a free-standing (001) slab of monoclinic (P21/c) HfO$_{2}$ with 6 cation layers (2×1 cell, bare, Al–F codoped (1 Al for Hf, 1 F for O) per 53 Å² cell, dopants in the second cation layer) was studied in r2SCAN+rVV10 (remark: not checked against measurements), where its shortest distance from Al to F equals 2.39 Å and its mean change in the bond vectors far from the dopants equals 0.01 Å.